Simulation summary

According to HSE06, Bᵢ in 4H-SiC (4H polytype, charge +2, spin 1/2, about C3v symmetry, nucleus: C with 4 Si at 1.87 to 1.89 Å, 2.92 Å from the atom with the most spin, mean of 3 alike) has an A(¹³C) principal value (smallest in magnitude) of 3.74 MHz, an intermediate-magnitude principal value of the ¹³C hyperfine tensor of 3.78 MHz, a largest-magnitude principal component of the carbon-13 HFC tensor of 8.06 MHz and a core-polarization contribution to the ¹³C isotropic hyperfine coupling constant of -0.71 MHz.

According to HSE06, interstitial N in C (Fd-3m) (charge 0, spin 1/2, about C2v symmetry, nucleus: C with 4 C at 1.50 to 1.55 Å, 2.22 Å from the atom with the most spin, mean of 4 alike) has an A(¹³C) principal value (smallest in magnitude) of 33.8 MHz, an intermediate-magnitude principal value of the ¹³C hyperfine tensor of 34.4 MHz, a largest-magnitude principal component of the carbon-13 HFC tensor of 45.3 MHz and a core-polarization contribution to the ¹³C isotropic hyperfine coupling constant of -2.69 MHz.